Computed values

orthorhombic Pca2₁ ZrO<sub>2</sub>, stress-free, uniform polarization reversal with oxygen crossing the cation planes, through Pbcm | LDA (remark: the same calculation in r2SCAN+rVV10 missed its lab check; real films switch at far lower fields) | intrinsic coercive field from the path's steepest slope (forward): 14.3 MV/cm | intrinsic coercive field from the path's steepest slope (backward): 14.2 MV/cm
polar orthorhombic HfO<sub>2</sub> whose cation sites are 3.12% La and 3.12% Al, with 1.56% of the O sites vacant to compensate, stress-free, one quasi-random Hf30LaAlO63 cell, uniform polarization reversal with the polar and spacer layers swapping roles | PBEsol (remark: the same calculation in r2SCAN+rVV10 missed its lab check; another path to the same state is lower; real films switch at far lower fields) | intrinsic coercive field from the path's steepest slope (forward): 13.1 MV/cm | intrinsic coercive field from the path's steepest slope (backward): 13.4 MV/cm
orthorhombic Pca2₁ Hf<sub>0.5</sub>Zr<sub>0.5</sub>O<sub>2</sub>, (111) film at +2% biaxial strain, one quasi-random Hf16Zr16O64 cell, uniform polarization reversal with the polar and spacer layers swapping roles | LDA (remark: the same calculation in r2SCAN+rVV10 missed its lab check; another path to the same state is lower; real films switch at far lower fields) | intrinsic coercive field from the path's steepest slope (forward): 18.4 MV/cm | intrinsic coercive field from the path's steepest slope (backward): 18.2 MV/cm
polar orthorhombic HfO<sub>2</sub> whose cation sites are 3.12% La and 3.12% Sc, with 1.56% of the O sites vacant to compensate, stress-free, one quasi-random Hf30LaScO63 cell, uniform polarization reversal with oxygen crossing the cation planes, through Pbcm | r2SCAN+rVV10 (remark: this method missed its lab check; real films switch at far lower fields) | intrinsic coercive field from the path's steepest slope (forward): 17.6 MV/cm | intrinsic coercive field from the path's steepest slope (backward): 17.7 MV/cm
magnesium-doped HfO<sub>2</sub> in the polar Pca2_1 phase, Mg on 3.12% of cation sites with compensating V_O on 1.56% of O sites, (111) film at -2% biaxial strain, one quasi-random Hf31MgO63 cell, uniform polarization reversal with the polar and spacer layers swapping roles | LDA (remark: the same calculation in r2SCAN+rVV10 missed its lab check; real films switch at far lower fields) | intrinsic coercive field from the path's steepest slope (forward): 14.0 MV/cm | intrinsic coercive field from the path's steepest slope (backward): 9.3 MV/cm
aluminum-doped HfO<sub>2</sub> in the polar Pca2_1 phase, Al on 18.8% of cation sites with compensating V_O on 4.69% of O sites, stress-free, one quasi-random Hf26Al6O61 cell, uniform polarization reversal with oxygen crossing the cation planes, through Pbcm | PBEsol (remark: the same calculation in r2SCAN+rVV10 missed its lab check; the polar phase is strongly distorted; real films switch at far lower fields) | intrinsic coercive field from the path's steepest slope (forward): 18.9 MV/cm | intrinsic coercive field from the path's steepest slope (backward): 19.7 MV/cm
Pca2₁ Hf<sub>0.5</sub>Zr<sub>0.5</sub>O<sub>2</sub> with Sc on 12.5% and Nb on 12.5% of the cation sites, stress-free, one quasi-random Hf12Zr12Sc4Nb4O64 cell, uniform polarization reversal with oxygen crossing the cation planes, through Pbcm | r²SCAN (remark: the same calculation in r2SCAN+rVV10 missed its lab check; real films switch at far lower fields) | intrinsic coercive field from the path's steepest slope (forward): 16.6 MV/cm | intrinsic coercive field from the path's steepest slope (backward): 16.0 MV/cm
wurtzite ZnO with Cd on 16.7% of the cation sites, stress-free, one quasi-random Zn40Cd8O48 cell, uniform polarization reversal through the layered hexagonal structure | PBEsol (remark: the same calculation in r2SCAN+rVV10 missed its lab check; real films switch at far lower fields) | intrinsic coercive field from the path's steepest slope (forward): 17.8 MV/cm | intrinsic coercive field from the path's steepest slope (backward): 18.1 MV/cm
wurtzite GaN containing 41.7 at.% scandium relative to total cations, (0001) film at +2% biaxial strain, one quasi-random Ga28Sc20N48 cell, uniform polarization reversal through the layered hexagonal structure | r2SCAN+rVV10 (remark: this method missed its lab check; real films switch at far lower fields) | intrinsic coercive field from the path's steepest slope (forward): 14.9 MV/cm | intrinsic coercive field from the path's steepest slope (backward): 15.0 MV/cm
polar orthorhombic (Pca21) HfO2 with Ce on 6.25% of the cation sites, with the dopants filling adjacent cation planes in turn, normal to the polar phase's c axis, stress-free, Hf30Ce2O64 cell, uniform polarization reversal with oxygen crossing the cation planes, through Pbcm | LDA (remark: the same calculation in r2SCAN+rVV10 missed its lab check; real films switch at far lower fields) | intrinsic coercive field from the path's steepest slope (forward): 17.3 MV/cm | intrinsic coercive field from the path's steepest slope (backward): 17.3 MV/cm
cadmium-doped ZrO<sub>2</sub> in the polar Pca2_1 phase, Cd on 3.12% of cation sites with compensating V_O on 1.56% of O sites, stress-free, one quasi-random Zr31CdO63 cell, uniform polarization reversal with oxygen crossing the cation planes, through Pbcm | LDA (remark: the same calculation in r2SCAN+rVV10 missed its lab check; real films switch at far lower fields) | intrinsic coercive field from the path's steepest slope (forward): 14.9 MV/cm | intrinsic coercive field from the path's steepest slope (backward): 14.9 MV/cm